{"compound": "Au₄Ga₂Sn₄BiSb", "space_group": "P4̄2m", "method": "DFT-r2SCAN", "remark": "doubtful: it includes the strain energy of another functional's geometry", "enthalpy of mixing ΔH_mix from the P4̄m2 end members Au₂GaSn₂Sb and Au₂GaSn₂Bi [meV atom⁻¹]": -0.446}
{"compound": "VSn₂S₃Se₃", "space_group": "Cm", "system": "freestanding sheet, 1L nanosheet", "method": "PBE+D3(BJ)", "cleaving energy [J/m²]": 0.4}
{"compound": "MnP-type PdGe", "space_group": "Pnma", "system": "(100) surface, 11.4 Å film", "method": "DFT-r2SCAN", "remark": "doubtful: it includes the strain energy of another functional's geometry", "γ_surf [J/m²]": 1.4}
{"compound": "hexagonal tungsten silicide", "space_group": "P6₂22", "system": "(0001) surface plane, slab thickness = 11.1 Å", "method": "DFT-PBE", "γ_surf [J/m²]": 1.9}